Simulation summary

| Compound | System | Theory | Remark | ⁶⁷Zn NQCC (C_Q) [MHz] |
|---|---|---|---|---|
| amorphous InGaZnO4 of low density (4.75 g/cm³) | Zn atom (bonded to 4 O; 2.56 Å from the defect) at an O vacancy holding one H (charge +1; as H on metal; the missing O was bonded to 2 Ga and 1 Zn; nearest metals Zn at 2.0 Å, Ga at 2.5 Å, Ga at 3.3 Å, In at 3.6 Å and In at 3.7 Å) | HSE06 on r²SCAN geometries | such values missed their lab check; a learned potential made the glass; includes a lasting rearrangement of the glass | 30.0 |